Computed values

According to LAK on r2SCAN geometries, a Ga atom (neighbours O at 1.86, 1.91, 1.93, 1.99 and 2.18 Å; nearest metal Ga at 3.01 Å; 4.44 Å from the defect) at an O vacancy (charge +1; the missing O was bonded to 3 Ga; nearest metals Ga at 1.7 Å, Ga at 1.9 Å, Ga at 2.1 Å, Ga at 2.8 Å and Zn at 3.1 Å) in amorphous GaZnO_x (Ga/Zn = 5/1) (remark: not checked against measurements; a learned potential made the glass; the isotropic part lacks core polarization; this form is never the stable one in HSE06) has an a_iso for ⁶⁹Ga of 75.1 MHz, a smallest-magnitude principal value of the ⁶⁹Ga hyperfine tensor of 72.6 MHz, a gallium-69 principal hyperfine parameter A of intermediate magnitude of 72.8 MHz and a gallium-69 principal hyperfine parameter A of largest magnitude of 79.8 MHz. According to DFT-r2SCAN, a Ga atom (neighbours O at 1.83, 1.84, 1.85 and 1.87 Å; nearest metal Ga at 3.03 Å; 4.59 Å from the defect) at an O vacancy (charge +1; the missing O was bonded to 3 Ga; nearest metals Ga at 1.9 Å, Ga at 2.2 Å, Ga at 2.3 Å, Ga at 3.3 Å and Ga at 3.4 Å) in amorphous Ga2O3 (remark: not checked against measurements; a learned potential made the glass; this method's Ga and In couplings were 30 to 70% too small in two measured radicals; the isotropic part lacks core polarization; this form is never the stable one in HSE06) has an a_iso for ⁶⁹Ga of 60.9 MHz, a smallest-magnitude principal value of the ⁶⁹Ga hyperfine tensor of 57.8 MHz, a gallium-69 principal hyperfine parameter A of intermediate magnitude of 58.2 MHz and a gallium-69 principal hyperfine parameter A of largest magnitude of 66.8 MHz. According to HSE06 on r2SCAN geometries, a Ga atom (neighbours O at 1.82, 1.83 and 1.88 Å; nearest metal In at 3.12 Å; 1.8 Å from the defect) with the most spin in its sphere at an O vacancy holding one H (charge 0; as H on metal; the missing O was bonded to 2 In and 1 Ga; nearest metals Ga at 1.8 Å, In at 2.2 Å, In at 2.4 Å, Ga at 3.3 Å and Zn at 3.3 Å) in a-InGaZnO₄ (low density, 4.75 g/cc) (remark: not checked against measurements; a learned potential made the glass; it may ionize in a larger cell; this method's Ga and In couplings were 30 to 70% too small in two measured radicals; the isotropic part lacks core polarization; this form is never the stable one in HSE06) has an a_iso for ⁶⁹Ga of 2278 MHz, a smallest-magnitude principal value of the ⁶⁹Ga hyperfine tensor of 2223 MHz, a gallium-69 principal hyperfine parameter A of intermediate magnitude of 2225 MHz and a gallium-69 principal hyperfine parameter A of largest magnitude of 2386 MHz.